Computed values

* InGaZnO4 (P2/m), Al on Zn's site next to N on O's site, Ga and Zn ordered in rows, charge +1, spin 1/2, on the O site with 2 Ga and 2 Zn at a mean 2.03 Å, about Cs symmetry, nucleus: O with 1 Al at 1.84 Å and 3 In at 2.22 to 2.23 Å, 2.7 Å from the atom with the most spin: HSE06 hybrid DFT isotropic ¹⁷O hyperfine coupling a -10.2 MHz, axial ¹⁷O hyperfine coupling b (A∥ = a + 2b) -6.20 MHz, quadrupole coupling eQVzz/h of ¹⁷O 0.23 MHz, field-gradient asymmetry η 0.46, net spin on the atom (in its Voronoi cell) 0.034 electrons, net s spin on the atom (in its PAW sphere) 0.001 electrons